Relaxed structures from a DFT study of interstitial O near the interface of SiO2 on Si0.75Ge0.25(001) strained to Si

They can include metastable forms and reference structures, such as a clean host or a free molecule. Learned potentials proposed many of the starting structures, and made any amorphous part.

A periodic cell (Ge20H6O70Si113), relaxed in HSE06:
209
Lattice="10.8886 0 0 0 10.8886 0 0.5327 0.1803 30.2467" pbc="T T T"
O 2.835 8.188 0.165
O 8.34 2.71 0.268
Si 1.676 7.096 0.601
Si 3.949 9.314 0.64
Si 1.296 1.27 0.715
Si 4.425 4.129 0.65
Si 7.263 1.568 0.773
Si 9.456 3.776 0.849
Si 7.478 7.375 0.772
Si 9.164 9.105 0.753
Si 2.837 5.422 1.855
Si 5.602 8.2 1.94
Si 2.834 0.026 1.976
Si 8.34 5.52 1.975
Si 0.116 8.199 1.964
Si 5.698 2.77 2.057
Si 8.309 10.849 2.094
Si 0.07 2.605 2.177
Si 4.231 1.396 3.314
Si 1.529 4.064 3.31
Si 4.229 6.776 3.258
Si 1.488 9.541 3.344
Si 7.021 4.145 3.396
Si 9.726 6.799 3.366
Si 6.875 9.544 3.399
Si 9.636 1.273 3.513
Si 2.895 8.167 4.646
Si 2.901 2.753 4.697
Ge 0.167 5.402 4.745
Ge 5.557 5.443 4.736
Si 8.323 8.179 4.688
Si 8.336 2.751 4.768
Ge 0.144 10.812 4.832
Ge 5.528 10.906 4.773
Ge 1.548 1.386 6.133
Si 4.217 4.067 6.14
Ge 1.564 6.821 6.113
Ge 6.978 6.833 6.126
Si 4.179 9.494 6.125
Ge 6.955 1.401 6.157
Si 9.693 4.05 6.161
Si 9.63 9.46 6.171
Si 0.155 2.715 7.534
Si 5.574 2.748 7.53
Si 2.9 5.435 7.518
Si 8.337 5.419 7.497
Si 0.139 8.139 7.505
Si 5.577 8.19 7.498
Si 2.872 10.864 7.514
Si 8.315 10.868 7.517
Si 4.212 1.373 8.85
Si 9.669 1.343 8.874
Si 1.546 4.056 8.864
Si 6.987 4.069 8.867
Si 4.247 6.819 8.867
Si 9.678 6.781 8.857
Si 1.504 9.494 8.854
Si 6.938 9.531 8.871
Si 2.912 2.731 10.244
Si 8.328 2.707 10.24
Ge 5.613 5.431 10.25
Ge 11.037 5.39 10.237
Si 2.897 8.188 10.222
Si 8.32 8.159 10.184
Ge 11.022 10.838 10.259
Ge 5.547 10.903 10.254
Ge 1.566 1.343 11.638
Si 9.694 4.009 11.633
Ge 1.583 6.771 11.613
Si 9.619 9.459 11.614
Ge 6.922 1.406 11.685
Si 4.266 4.059 11.651
Ge 7.005 6.831 11.66
Si 4.178 9.555 11.656
Si 11.012 8.096 12.92
Si 11.072 2.681 13.002
Si 2.968 5.415 13.025
Si 8.367 5.374 12.988
Si 5.562 8.222 12.964
Si 8.252 10.809 12.969
Si 5.566 2.786 13.142
Si 2.88 10.896 13.122
Si 9.621 1.292 14.228
Si 1.675 3.955 14.326
Si 9.861 6.593 14.298
Si 1.411 9.443 14.292
Si 4.275 6.891 14.352
Si 6.828 9.569 14.39
Si 4.217 1.418 14.548
Si 7.001 4.166 14.462
O 9.054 7.348 15.491
Si 8.39 2.688 15.647
Si 10.86 10.739 15.582
Ge 0.345 5.298 15.69
Si 2.809 8.182 15.663
Ge 5.783 5.759 15.825
Si 3.071 2.946 15.944
Ge 5.599 10.943 15.918
Si 7.983 8.445 16.048
O 1.03 0.853 16.329
Si 10.103 3.63 16.92
Si 1.8 6.586 17.046
Si 7.306 1.269 17.146
Si 4.201 4.635 17.069
Si 3.915 9.667 17.07
Si 9.336 9.892 17.173
Si 0.802 2.003 17.445
O 2.315 2.606 17.409
O 3.022 5.649 17.605
Ge 6.74 7.224 17.619
H 2.962 10.624 17.687
O 8.447 0.258 17.756
H 9.647 4.122 18.232
O 1.011 7.216 18.32
O 6.732 2.131 18.394
O 4.983 4.1 18.39
O 9.979 9.054 18.426
Si 5.152 8.594 18.687
O 0.339 1.262 18.803
Si 6.282 3.496 19.12
Si 10.6 7.726 19.122
O 7.525 4.543 19.176
O 9.52 6.509 19.177
Si 7.957 6.102 19.414
O 5.835 9.857 19.502
O 4.514 7.63 19.847
Si 10.926 1.269 20.384
O 5.819 3.146 20.61
O 11.079 8.173 20.601
O 9.338 1.2 20.745
O 0.654 2.639 20.943
O 7.726 6.386 21.006
Si 5.61 10.434 21.002
O 0.708 10.807 20.993
O 4.636 0.826 21.059
O 3.24 3.009 21.255
Si 4.697 2.385 21.479
Si 4.482 7.735 21.462
Si 10.942 9.447 21.587
O 7.041 10.898 21.557
O 1.574 4.998 21.691
Si 8.596 0.248 21.838
Si 1.772 3.378 21.83
O 9.358 9.711 21.824
O 2.981 7.339 21.891
O 4.914 9.248 21.87
O 5.486 6.713 22.197
Si 6.981 6.16 22.43
Si 2.288 6.092 22.643
O 6.962 4.599 22.877
O 5.196 2.572 23.006
O 0.774 9.137 22.988
O 8.735 0.924 23.29
O 1.532 2.834 23.327
O 3.451 5.264 23.4
O 7.66 7.002 23.635
O 1.273 6.674 23.749
Si 6.202 3.53 23.836
H 1.987 3.237 24.071
Si 0.626 8.084 24.198
O 9.972 7.816 24.494
O 7.218 2.577 24.647
Si 8.084 1.214 24.728
O 5.345 4.372 24.92
Si 3.923 5.122 24.925
Si 8.555 7.256 24.957
O 7.166 10.827 25.169
O 1.329 8.668 25.509
O 2.759 4.197 25.576
O 4.048 6.576 25.597
O 9.311 1.459 25.749
O 8.736 5.854 25.759
O 7.927 8.391 25.933
O 5.417 8.851 25.977
H 2.826 10.623 26.085
Si 6.859 9.583 26.171
O 0.753 2.695 26.409
Si 4.526 7.681 26.677
Si 2.128 9.468 26.66
Si 10.143 2.251 26.875
Si 2.025 3.573 26.869
O 9.352 3.633 27.209
Si 8.965 5.211 27.227
O 3.219 8.419 27.283
O 3.103 2.636 27.616
O 5.271 4.18 27.674
O 6.907 10.214 27.666
O 1.61 4.8 27.818
O 5.381 6.861 27.794
O 1.083 9.995 27.776
O 5.363 1.478 28
O 7.588 5.383 28.045
O 10.17 6.042 27.951
O 10.324 1.203 28.103
Si 4.558 2.848 28.277
Si 6.012 5.471 28.342
Si 6.147 0.262 28.74
Si 0.574 5.546 28.8
Si 11.011 10.791 28.801
O 9.922 9.758 29.421
O 1.389 6.737 29.523
H 7.739 7.313 29.585
O 5.104 10.222 29.558
O 7.22 0.957 29.715
O 4.416 3.15 29.86
O 10.923 4.47 29.865
O 5.782 5.38 29.949
H 2.387 2.389 29.991
O 0.95 0.369 30.101

A periodic cell (Ge20H6O70Si113, charge +1, net moment 1 μB), relaxed in HSE06:
209
Lattice="10.8886 0 0 0 10.8886 0 0.5327 0.1803 30.2467" pbc="T T T"
O 2.833 8.19 0.166
O 8.343 2.708 0.27
Si 4.423 4.128 0.631
Si 1.673 7.097 0.585
Si 3.949 9.316 0.625
Si 1.29 1.264 0.695
Si 9.158 9.103 0.734
Si 7.263 1.566 0.758
Si 9.46 3.776 0.837
Si 7.473 7.37 0.757
Si 2.837 5.422 1.849
Si 5.601 8.198 1.933
Si 2.831 0.028 1.967
Si 5.695 2.77 2.049
Si 8.336 5.52 1.97
Si 0.11 8.201 1.957
Si 8.311 10.846 2.089
Si 0.078 2.605 2.169
Si 4.226 6.778 3.244
Si 4.229 1.396 3.301
Si 1.53 4.066 3.3
Si 1.487 9.542 3.328
Si 7.018 4.144 3.382
Si 9.724 6.798 3.356
Si 6.875 9.543 3.388
Si 9.637 1.276 3.496
Si 2.894 8.167 4.647
Si 2.901 2.752 4.697
Ge 0.168 5.403 4.742
Ge 5.557 5.447 4.734
Si 8.323 8.178 4.69
Si 8.334 2.752 4.768
Ge 0.144 10.811 4.83
Ge 5.528 10.908 4.769
Ge 1.546 1.384 6.125
Ge 6.954 1.399 6.149
Si 4.219 4.068 6.13
Ge 1.563 6.819 6.107
Ge 6.978 6.831 6.121
Si 4.181 9.496 6.116
Si 9.694 4.051 6.153
Si 9.632 9.461 6.164
Si 0.154 2.715 7.539
Si 5.575 2.75 7.534
Si 2.901 5.434 7.522
Si 8.338 5.419 7.503
Si 0.142 8.139 7.511
Si 5.576 8.191 7.503
Si 2.873 10.863 7.519
Si 8.315 10.868 7.522
Si 4.212 1.374 8.847
Si 9.669 1.343 8.872
Si 1.548 4.055 8.863
Si 6.989 4.068 8.867
Si 4.247 6.819 8.866
Si 9.679 6.782 8.857
Si 1.507 9.494 8.854
Si 6.938 9.53 8.87
Ge 11.04 5.391 10.245
Si 2.899 8.187 10.233
Si 8.32 8.157 10.193
Si 2.913 2.731 10.255
Si 8.329 2.705 10.25
Ge 5.615 5.432 10.26
Ge 11.023 10.839 10.269
Ge 5.548 10.905 10.262
Ge 1.568 1.342 11.643
Si 9.696 4.008 11.636
Ge 1.585 6.77 11.619
Si 9.619 9.459 11.618
Ge 6.921 1.408 11.69
Si 4.268 4.059 11.655
Ge 7.006 6.831 11.667
Si 4.18 9.556 11.66
Si 11.015 8.096 12.928
Si 11.074 2.681 13.014
Si 2.97 5.413 13.038
Si 8.369 5.371 12.997
Si 5.564 8.223 12.978
Si 8.249 10.808 12.98
Si 2.881 10.897 13.133
Si 5.568 2.788 13.155
Si 9.619 1.292 14.232
Si 1.677 3.953 14.336
Si 9.865 6.592 14.306
Si 1.415 9.442 14.298
Si 4.276 6.89 14.361
Si 6.828 9.571 14.403
Si 7.003 4.169 14.472
Si 4.218 1.419 14.556
O 9.054 7.353 15.487
Si 10.861 10.739 15.59
Si 8.394 2.688 15.658
Ge 0.347 5.297 15.702
Si 2.811 8.182 15.673
Ge 5.787 5.764 15.837
Ge 5.598 10.945 15.929
Si 3.074 2.947 15.957
Si 7.986 8.446 16.059
O 1.03 0.869 16.316
Si 10.106 3.631 16.933
Si 4.205 4.637 17.081
Si 1.801 6.588 17.058
Si 3.913 9.669 17.079
Si 7.306 1.27 17.157
Si 9.339 9.893 17.186
O 2.318 2.603 17.417
Si 0.805 2 17.454
O 3.024 5.65 17.608
Ge 6.745 7.227 17.631
H 2.952 10.626 17.683
O 8.447 0.259 17.76
H 9.645 4.127 18.241
O 1.012 7.22 18.326
O 6.73 2.135 18.397
O 4.988 4.104 18.397
O 9.982 9.054 18.434
Si 5.152 8.597 18.696
O 0.339 1.243 18.798
Si 6.285 3.498 19.132
Si 10.603 7.727 19.136
O 7.531 4.543 19.175
O 9.523 6.51 19.179
Si 7.963 6.099 19.424
O 5.835 9.863 19.501
O 4.513 7.63 19.847
Si 10.93 1.267 20.384
O 5.823 3.148 20.618
O 11.083 8.175 20.61
O 9.341 1.2 20.742
O 0.659 2.644 20.92
O 7.726 6.386 21.01
Si 5.612 10.437 21.005
O 0.714 10.809 20.998
O 4.638 0.829 21.058
O 3.243 3.014 21.251
Si 4.696 2.387 21.484
Si 4.48 7.737 21.465
Si 10.947 9.451 21.597
O 7.045 10.899 21.554
O 1.575 5.003 21.679
Si 8.599 0.252 21.838
Si 1.771 3.382 21.818
O 9.362 9.715 21.83
O 2.978 7.344 21.889
O 4.917 9.249 21.868
O 5.484 6.712 22.196
Si 6.978 6.159 22.433
Si 2.285 6.094 22.637
O 6.96 4.598 22.879
O 5.193 2.572 23.011
O 0.777 9.141 22.998
O 8.734 0.933 23.288
O 1.52 2.837 23.313
O 3.449 5.266 23.392
O 7.655 7.003 23.636
O 1.27 6.671 23.745
Si 6.2 3.53 23.839
H 1.985 3.229 24.056
Si 0.626 8.08 24.2
O 9.971 7.813 24.494
Si 8.08 1.216 24.725
O 7.214 2.578 24.654
O 5.343 4.377 24.921
Si 3.92 5.124 24.916
Si 8.554 7.255 24.954
O 7.165 10.825 25.164
O 1.324 8.655 25.519
O 2.758 4.197 25.57
O 4.041 6.576 25.595
O 9.304 1.454 25.754
O 8.732 5.85 25.756
O 7.926 8.386 25.935
O 5.416 8.851 25.972
H 2.821 10.619 26.078
Si 6.859 9.581 26.16
O 0.75 2.692 26.403
Si 4.524 7.682 26.67
Si 2.129 9.463 26.656
Si 10.141 2.251 26.869
Si 2.022 3.57 26.856
O 9.354 3.633 27.214
Si 8.963 5.21 27.22
O 3.223 8.422 27.287
O 3.098 2.634 27.611
O 5.269 4.181 27.672
O 6.908 10.211 27.66
O 1.609 4.795 27.813
O 5.381 6.863 27.791
O 1.091 9.994 27.783
O 5.363 1.48 27.997
O 7.589 5.381 28.049
O 10.165 6.043 27.951
O 10.326 1.207 28.106
Si 4.554 2.848 28.265
Si 6.012 5.473 28.331
Si 6.148 0.261 28.724
Si 0.573 5.546 28.784
Si 11.008 10.789 28.79
O 9.914 9.754 29.409
O 1.388 6.738 29.514
H 7.731 7.306 29.572
O 5.106 10.225 29.553
O 7.22 0.952 29.711
O 4.408 3.148 29.854
O 10.929 4.478 29.866
O 5.781 5.383 29.944
H 2.376 2.374 29.96
O 0.929 0.357 30.113

A periodic cell (Ge40H12O139Si226), relaxed in HSE06:
417
Lattice="10.8886 10.8886 0 -10.8886 10.8886 0 0.5327 0.1803 30.2467" pbc="T T T"
O -8.065 8.192 0.172
O 2.829 8.191 0.172
O -2.553 2.706 0.274
O -2.554 13.596 0.274
Si 1.671 7.098 0.608
Si -6.947 9.314 0.645
Si 3.947 9.313 0.644
Si 4.417 15.016 0.641
Si 1.667 17.985 0.608
Si -9.6 12.153 0.718
Si 1.292 12.157 0.717
Si -6.468 15.012 0.653
Si -3.421 7.373 0.779
Si -1.729 9.107 0.753
Si -3.631 12.453 0.778
Si 7.258 12.451 0.774
Si -3.421 18.258 0.783
Si -1.733 19.992 0.761
Si -1.438 3.774 0.855
Si -1.436 14.664 0.851
Si 2.833 5.421 1.86
Si -5.295 8.2 1.949
Si 2.832 16.31 1.858
Si -2.56 5.517 1.984
Si 0.105 8.201 1.971
Si 5.594 8.198 1.952
Si -8.062 10.915 1.985
Si 2.83 10.915 1.981
Si -2.558 16.404 1.988
Si 0.103 19.088 1.976
Si -2.582 10.847 2.102
Si 8.303 10.847 2.104
Si -5.2 13.65 2.064
Si 5.687 13.654 2.054
Si 0.068 2.605 2.181
Si 0.069 13.496 2.18
Si 1.524 4.063 3.315
Si -6.672 6.779 3.264
Si 4.216 6.778 3.266
Si 1.481 9.543 3.347
Si -6.67 12.287 3.325
Si 4.221 12.288 3.319
Si 1.522 14.955 3.317
Si -3.883 4.142 3.398
Si -1.175 6.8 3.372
Si -9.409 9.543 3.351
Si -4.021 9.546 3.405
Si 6.868 9.545 3.409
Si -3.883 15.03 3.404
Si -1.177 17.69 3.381
Si -1.26 12.168 3.517
Si 9.628 12.167 3.518
Ge 0.159 5.404 4.748
Si -8.007 8.167 4.661
Si -2.577 8.179 4.701
Si 2.881 8.166 4.66
Si -8.002 13.642 4.715
Si 2.889 13.641 4.71
Ge -5.343 16.335 4.745
Ge 5.547 16.335 4.739
Si -2.58 19.07 4.713
Si -2.567 2.751 4.778
Ge 0.136 10.816 4.834
Ge -5.368 10.909 4.781
Ge 5.52 10.91 4.779
Si -2.567 13.639 4.781
Ge 0.158 16.294 4.755
Ge 0.135 21.707 4.839
Ge -3.926 6.833 6.137
Ge 1.548 6.82 6.125
Si -6.719 9.5 6.132
Si 4.171 9.499 6.129
Ge 1.533 12.273 6.145
Si 4.209 14.962 6.144
Ge -3.933 17.722 6.146
Ge 1.55 17.712 6.129
Si -1.207 4.055 6.164
Si -1.266 9.467 6.175
Ge -9.359 12.277 6.151
Ge -3.949 12.291 6.173
Ge 6.942 12.29 6.17
Si -1.209 14.942 6.168
Si -6.684 14.963 6.151
Si -1.265 20.362 6.186
Si -2.563 5.421 7.508
Si 2.883 5.437 7.538
Si 0.124 8.143 7.517
Si -5.326 8.195 7.512
Si 5.552 8.194 7.522
Si -8.029 10.866 7.528
Si -2.583 10.868 7.529
Si 2.862 10.863 7.524
Si 8.306 10.879 7.54
Si -5.331 13.643 7.544
Si 0.139 13.607 7.546
Si 5.562 13.643 7.539
Si -2.567 16.308 7.513
Si 2.891 16.324 7.531
Si 0.127 19.037 7.524
Si 0.136 2.725 7.553
Si 1.525 4.064 8.887
Si -1.229 6.788 8.869
Si 4.213 6.828 8.898
Si -3.962 9.532 8.885
Si 1.493 9.495 8.863
Si 6.93 9.528 8.884
Si -1.236 12.237 8.886
Si -6.697 12.27 8.863
Si 4.201 12.264 8.854
Si 9.646 12.258 8.904
Si 1.537 14.943 8.873
Si -3.921 14.961 8.886
Si 6.974 14.961 8.878
Si -1.225 17.674 8.868
Si 4.232 17.715 8.882
Si 1.493 20.393 8.875
Si -2.584 8.16 10.207
Ge 0.142 16.285 10.244
Si -2.583 19.042 10.207
Si 2.883 19.081 10.245
Ge 0.126 5.405 10.263
Si 2.854 8.191 10.266
Ge 0.126 10.842 10.266
Ge -5.354 10.914 10.263
Ge 5.541 10.908 10.26
Si -8 13.624 10.267
Si -2.576 13.6 10.26
Si 2.901 13.616 10.255
Si 8.308 13.627 10.287
Ge -5.301 16.325 10.272
Ge 5.604 16.326 10.261
Ge 0.117 21.746 10.278
Si -1.28 9.472 11.623
Ge 1.561 12.225 11.648
Si -1.198 14.901 11.64
Ge 1.57 17.658 11.632
Si -1.279 20.352 11.625
Si -1.231 4.066 11.689
Ge -3.906 6.836 11.681
Ge 1.518 6.79 11.674
Si -6.724 9.57 11.667
Si 4.173 9.56 11.66
Ge -9.356 12.257 11.669
Ge -3.989 12.306 11.701
Ge 6.906 12.294 11.703
Si 4.257 14.946 11.654
Si -6.658 14.958 11.677
Ge -3.897 17.709 11.681
Si 0.11 18.987 12.937
Si 0.142 2.714 13.034
Si 0.052 8.115 13.001
Si -5.334 8.241 12.981
Si 5.547 8.219 12.976
Si -2.649 10.817 12.971
Si 8.241 10.808 12.986
Si 0.183 13.572 13.008
Si -2.531 16.249 13.008
Si 2.962 16.297 13.038
Si -2.549 5.44 13.077
Si 2.92 5.422 13.06
Si -8.037 10.902 13.126
Si 2.885 10.895 13.13
Si -5.348 13.682 13.159
Si 5.546 13.671 13.155
Si -1.262 12.174 14.224
Si 9.602 12.183 14.248
Si 1.43 9.44 14.305
Si 1.674 14.836 14.34
Si -1.038 17.479 14.31
Si 1.403 20.331 14.309
Si 1.553 4.045 14.385
Si 4.261 6.886 14.363
Si -4.006 9.53 14.407
Si 6.821 9.559 14.396
Si 4.266 17.781 14.354
Si -1.243 6.808 14.48
Si -6.709 12.308 14.542
Si -3.887 15.029 14.484
Si 6.97 15.047 14.477
Si 4.206 12.303 14.568
O -1.832 18.232 15.514
Si 10.856 10.745 15.598
Si 0.016 10.761 15.576
Si 2.811 8.17 15.694
Si -2.492 13.536 15.67
Si 8.364 13.572 15.666
Ge 0.339 16.179 15.693
Si 2.801 19.06 15.678
Ge 0.21 5.413 15.783
Ge -5.124 5.759 15.838
Ge 5.784 5.757 15.826
Si -2.628 8.22 15.791
Si 3.011 2.968 15.926
Ge -5.303 10.921 15.886
Ge 5.589 10.931 15.923
Si 3.067 13.834 15.966
Si 7.982 8.442 16.057
O 1.039 0.86 16.329
O 1.057 11.791 16.305
Si -0.817 3.63 16.949
Si -0.79 14.518 16.93
Si 4.21 4.601 17.046
Si 1.816 6.575 17.096
Si -6.927 9.617 17.076
Si 3.912 9.667 17.09
Si -1.475 9.76 17.067
Si -3.579 12.063 17.125
Si 4.188 15.532 17.094
Si 1.784 17.469 17.055
Si 9.327 9.895 17.186
Si 7.283 12.146 17.156
Si 0.795 2.013 17.44
O 2.304 2.621 17.419
O 2.317 13.513 17.445
Ge -3.954 7.194 17.502
Si 0.806 12.906 17.453
O 3.033 5.609 17.611
Ge 6.733 7.218 17.623
O -2.514 10.915 17.62
O 3 16.534 17.628
H 2.957 10.628 17.698
H -7.858 10.55 17.766
O 8.429 11.144 17.768
H -1.234 15.01 18.245
H -1.276 4.017 18.294
O -5.87 14.868 18.314
O 0.995 18.111 18.324
O 1.096 7.209 18.408
O -0.891 8.967 18.378
O -4.061 12.935 18.417
O 6.694 13.003 18.4
O 4.975 14.998 18.412
O -0.927 19.943 18.442
Si -5.558 8.58 18.612
Si 5.155 8.593 18.699
O 0.311 1.273 18.79
O 0.322 12.128 18.786
Si -0.253 7.687 19.146
Si -4.568 14.318 19.085
Si 6.269 14.373 19.131
O -3.358 15.404 19.139
Si -0.304 18.612 19.13
O -3.36 4.511 19.183
O -1.3 6.439 19.195
O -1.38 17.391 19.178
Si -2.879 6.058 19.396
O -4.972 9.877 19.45
Si -2.941 16.965 19.402
O 5.842 9.854 19.516
O -6.134 7.557 19.766
O 4.52 7.626 19.858
Si 0.031 1.28 20.375
Si 0.029 12.15 20.37
O 0.169 8.174 20.626
O -5.053 14.018 20.58
O 5.812 14.026 20.622
O 0.176 19.058 20.61
O -1.56 12.085 20.731
O 9.335 12.11 20.754
O 0.667 2.643 20.928
Si -5.26 10.435 20.946
O 0.651 13.523 20.916
O -3.132 6.366 20.983
Si 5.614 10.432 21.014
O -10.188 10.811 20.967
O 0.699 10.805 20.991
O -6.247 11.707 21.002
O -3.178 17.234 20.995
O 4.63 11.704 21.073
O 3.255 3.011 21.238
O 3.233 13.88 21.265
Si -6.324 7.698 21.373
Si -6.179 13.262 21.447
Si 4.488 7.732 21.474
Si 4.692 13.264 21.491
Si 0.042 9.453 21.602
O -3.855 10.906 21.56
O 7.04 10.914 21.566
Si 0.046 20.348 21.578
O 1.585 5 21.68
O 1.58 15.882 21.656
O 3.047 18.169 21.728
Si 1.787 3.379 21.815
O -5.971 9.232 21.774
O -1.54 9.719 21.838
O 9.352 9.725 21.821
Si -2.3 11.146 21.837
Si 8.595 11.154 21.843
Si 1.76 14.263 21.814
O 2.983 7.346 21.9
O 4.929 9.241 21.884
O -5.351 6.723 22.205
O 5.485 6.703 22.208
Si -3.861 6.148 22.418
Si -3.909 17.029 22.429
Si 2.284 6.096 22.641
Si 2.332 16.987 22.565
O -3.906 4.59 22.875
O -3.934 15.472 22.883
O 0.767 9.152 23.002
O -5.681 13.434 22.977
O 5.196 13.46 23.016
O 0.771 20.061 22.982
O 1.547 2.833 23.311
O -2.158 11.83 23.284
O 8.736 11.825 23.297
O 1.495 13.74 23.314
O 3.442 5.268 23.404
O 3.474 16.162 23.359
O -3.159 6.987 23.611
O -3.217 17.876 23.623
O 1.258 6.678 23.737
O 1.348 17.614 23.671
Si -4.698 14.396 23.831
Si 6.205 14.423 23.837
H 1.991 3.239 24.059
H 1.947 14.146 24.057
Si 0.641 8.094 24.21
Si 0.649 18.979 24.168
O -0.884 18.647 24.459
O -0.894 7.843 24.557
Si -2.804 12.099 24.729
Si 8.081 12.109 24.735
O -3.686 13.452 24.657
O 7.214 13.471 24.659
Si 3.914 5.113 24.927
O -5.567 15.228 24.912
O 5.343 15.276 24.908
Si 3.919 16.026 24.894
Si -2.314 18.135 24.94
Si -2.315 7.252 24.963
O -3.71 10.814 25.168
O 7.163 10.831 25.17
O 1.386 8.672 25.5
O 1.325 19.556 25.497
O 2.741 4.2 25.577
O 4.057 6.562 25.607
O 2.748 15.112 25.552
O 4.043 17.479 25.568
O -1.573 12.347 25.744
O -2.141 5.844 25.759
O 9.305 12.348 25.76
O -2.159 16.739 25.761
O -2.985 8.368 25.932
O 7.965 8.405 25.903
O 5.444 8.826 25.97
O -5.484 8.861 25.98
H -8.072 10.619 26.093
H 2.853 10.634 26.121
Si -4.034 9.577 26.172
Si 6.877 9.577 26.164
O 0.747 2.691 26.418
O 0.76 13.589 26.393
Si -6.372 7.68 26.665
Si 4.545 7.669 26.681
Si -8.771 9.46 26.658
Si 2.156 9.468 26.673
Si 2.031 14.472 26.85
Si -0.751 2.249 26.887
Si 2.02 3.57 26.874
Si -0.735 13.138 26.866
O -1.54 3.631 27.224
Si -1.92 5.211 27.232
O -1.527 14.518 27.205
Si -1.917 16.096 27.226
O -7.682 8.408 27.278
O 3.248 8.418 27.294
O -7.783 13.522 27.609
O 3.116 13.532 27.582
O -3.983 10.21 27.666
O 6.912 10.203 27.663
O -5.609 15.062 27.676
O 5.292 15.058 27.664
O 1.61 4.792 27.832
O -5.519 6.851 27.776
O 5.399 6.852 27.799
O 1.092 9.977 27.782
O 1.615 15.683 27.82
O 1.069 20.871 27.775
O -0.71 16.93 27.94
O -3.298 5.397 28.046
O -0.714 6.043 27.951
O -5.528 12.361 28.005
O 5.361 12.356 28.001
O -0.546 12.087 28.091
O 10.32 12.086 28.112
O -3.289 16.259 28.056
Si -6.331 13.734 28.277
Si 4.564 13.734 28.264
Si -4.865 16.349 28.349
Si 6.013 16.358 28.334
Si -4.744 11.145 28.743
Si 6.15 11.141 28.737
Si 0.573 5.545 28.806
Si 0.13 10.784 28.798
Si 11.006 10.782 28.805
Si 0.576 16.431 28.798
O -0.967 9.759 29.421
O 9.915 9.752 29.429
O 1.389 6.737 29.527
O 1.389 17.622 29.526
H -3.166 7.311 29.593
O -5.788 10.217 29.561
O 5.109 10.213 29.56
H -3.163 18.196 29.596
O -3.672 11.841 29.719
O 7.222 11.84 29.713
O 4.403 14.045 29.845
O 0.024 4.476 29.872
O -6.484 14.04 29.859
O 0.022 15.362 29.863
O 5.774 16.269 29.94
H 2.379 2.381 29.991
H 2.382 13.275 29.99
O -5.101 16.258 29.955
O -9.94 11.247 30.104
O 0.951 11.254 30.102
